Computed values

With TASK, we obtain for an O vacancy plus H close to the interface between amorphous SiO2 and a MoS2 monolayer (1.8 Å into the amorphous SiO2 from interface 1) (remark: one site in one model; includes a wider rearrangement of the stack; the same calculation in HSE06 missed its lab check) a transition level above valence band of monolayer MoS2 (+1/0) of 1.44 eV.